Calculations on Sr₂Cs₂Te₃ (space group R-3m) with G₀W₀@r2SCAN yield a computed Eg (G0W0) of 3.08 eV.

Calculations on cobalt ferrite (space group P4₁22) with r2SCAN+U yield a net magnetic moment μ of 0.43 Bohr magnetons per atom. Measurements on CoFe2O4 (inverse spinel, Fd-3m) find a saturation moment per atom of 0.529 μB (extrapolated to 0 K).